Simulation summary

Formula	Space group	Case	Theory	Surface energy [J/m²]
(101) NiV surface	P4/mmm, No. 123	spin polarisation off	r2SCAN	2.79